First-principles data

crystal, symmetry, case, method, remark, result, expt.
C40 TaGe2, -, "(11-20) facet, 9.1 Å thick layer", HSE06, -, E_vac − EF 4.1 eV, -
RuMn3S6, R-3, "neutral H interstitial, 30-atom cell", PBEsol, not the ground state, density of states within about 0.4 eV of the Fermi energy 0.556 states/eV per atom; spin polarization around the Fermi energy -18.79 %; total spin magnetic moment of the cell 20.62 μB; largest local magnetic moment (spin contribution) 2.317 μB, -
Ta4V3, P6/mmm, "neutral Ta vacancy (15-fold site), 28-atom cell, V-rich", r2SCAN+SOC, doubtful: it includes the strain energy of another functional's geometry, E_form 4.7 eV, -
6H-perovskite Ba3CaRu2O9, -, "neutral Ni at an interstitial site (Ni_i), supercell size: 30 atoms", HSE06, not the ground state, max. displacement of host atoms 0.571 angstrom, -
Sr2La2CoTe2O12, "R-3, rhombohedral", -, MACE-MPA-0 (machine-learned potential), -, atomic volume 13 Å³/atom, -
Cs4KRb3Cd8Sb4As4, "P1, triclinic", -, r2SCAN, -, atomic volume 33 Å³/atom, -
Fe2Co5Ge, "Pbam, orthorhombic", "(100) facet, 4.9 Å thick layer", MACE-MPA-0 (machine-learned potential), -, E_surf 2.1 J m-2, -
AlIn2Ga3As2Sb4, C222, -, SevenNet-l3i5 (machine-learned potential), -, atomic volume 24 Å³/atom, -
Hf3Te2, "I4/mmm, tetragonal", "Co at the Hf position (Co_Hf) (10-fold site), 1 in every 15 substituted", r2SCAN+rVV10, -, density of states within about 0.4 eV of the Fermi energy 0.438 states/eV per atom; spin polarization around the Fermi energy 3.17 %; total spin magnetic moment of the cell 2.261 μB; largest local magnetic moment (spin contribution) 1.936 μB, -
Ti2NbRu6Al3, "P-3m1, trigonal", "Mn at the Nb position (Mn_Nb), 1 in every 4 substituted", r2SCAN, -, density of states within about 0.4 eV of the Fermi energy 0.687 states/eV per atom; spin polarization around the Fermi energy -0.59 %; largest local magnetic moment (spin contribution) 3.131 μB, -
A15 Ta3Sn, -, "Be at the Sn position (Be_Sn), x_Be = 12.5%", PBEsol, "doubtful: the average over energy may be far from the value at the Fermi level itself, and can even change the other way", density of states within about 0.4 eV of the Fermi energy 1.026 states/eV per atom, -
BaPdIn, "P213, cubic", "(110) facet, 10.1 Å thick layer", r2SCAN+SOC, -, density of states within about 0.2 eV of the Fermi energy 0.642 states/eV per atom, -
Ag2Al2Se3Te, "C2, monoclinic", -, HSE06, -, lattice parameter a 12.66 angstrom; cell parameter along the b axis 6.057 angstrom; c-axis lattice parameter 6.169 angstrom, -
ScAgTe2, "P-421m, tetragonal", "neutral Ag-site vacancy (V_Ag), 32-atom simulation cell, with respect to the elemental phases", r2SCAN, -, E_form 0.5 eV, -
NaAgF4, "I4/mcm, tetragonal", "neutral O at an interstitial site (O_i), 24-atom simulation cell, with respect to the elemental phases", LDA, doubtful: it includes the strain energy of another functional's geometry, E_form 1.6 eV, -
Sc2BiSbSe6, Cm, -, rVV10, -, formation energy -1.0 eV atom⁻¹, -
Pt5S2Se3Te5, "P3m1, trigonal", "neutral Te-site vacancy (V_Te) (site 1 of 5), 60-atom simulation cell, with respect to the elemental phases", PET-OMat-S (machine-learned potential), doubtful: it includes the strain energy of another functional's geometry, E_form 1.8 eV, -
GaAlNAs, "Pmn21, orthorhombic", "(100) facet, 8.7 Å thick layer", PBEsol+D3, -, E_vac − E_CBM 4.0 eV, -
CsRbAg6TeS3, Cm, -, HSE06, -, incompressibility 10 GPa, -
Hf9TiN4, P1, far pair, PBEsol, -, density of states within about 0.4 eV of the Fermi energy 0.595 states/eV per atom; E(pair) − E(isolated defects) 0.001 eV, -
anti-B-sesquioxide-type Mg3N2, -, "(001) facet, 10.6 Å thick layer", HISS, -, calculated minimum direct energy gap 1.016 eV, "bulk Mg3N2 (anti-bixbyite, Ia-3): band gap = 2.8 eV"
PrCu2Ge2, I4/mmm, -, PBEsol, -, formation energy -0.5 eV atom⁻¹, -
Ta3Mn3Co3Al2Ga, "Imm2, orthorhombic", -, r2SCAN, doubtful, electron effective mass 1.18 m0, -
Ga6Se5S, -, sheet, PBEsol+D3(BJ), doubtful, valence band maximum below the vacuum level 5.7 eV, -
Ag7In, "Fm-3m, cubic", "Sn at the In position (Sn_In), 1 in every 4 substituted", PBEsol, -, density of states within about 0.4 eV of the Fermi energy 0.249 states/eV per atom, -
EuPO4, "P21/c, monoclinic", "neutral Eu interstitial (Eu_i), supercell size: 24 atoms", PBEsol, -, density of states within about 0.4 eV of the Fermi energy 1.511 states/eV per atom; spin polarization around the Fermi energy 100 %; total spin magnetic moment of the cell 33 μB; largest local magnetic moment (spin contribution) 6.448 μB, -
Cs2SrZn2S4, C2/m, "(010) surface, 4.1 Å film", r2SCAN+D3(BJ)-ATM, -, valence band maximum below the vacuum level 3.9 eV, -
2H-WSe2, "P63/mmc, hexagonal", "Sn at the Se position (Sn_Se), 1 in every 16 substituted", PET-MAD-S 1.6+D3(BJ) (machine-learned potential), -, substitutional energy 2.7 eV, -
La2Cu2Ga, "Immm, orthorhombic", "(100) facet, 6.4 Å thick layer", EV93, -, E_vac − EF 2.6 eV, -
Fe3As, "P63/mmc, hexagonal", "(0001) facet, 6.3 Å thick layer", HSE03, -, net magnetization 2.3 μB/atom, -
V3PtS7Te, R3m, -, r2SCAN, -, crystal density 4.963 g cm⁻³; avg. NN distance rNN 2.366 angstrom; lattice parameter a 6.990 angstrom; c-axis lattice parameter 16.60 angstrom; average distance d_avg from V to the 6 nearest atoms 2.439 angstrom, -
FePtPdNi5, P4/mmm, "Al substituting for Ni (next to 4 Fe and 8 Ni), 1 in 20", PBEsol+DMFT, -, largest long-lived d-shell local moment in the paramagnetic state 2.547 μB; largest instantaneous d-shell moment m_inst 2.761 μB, -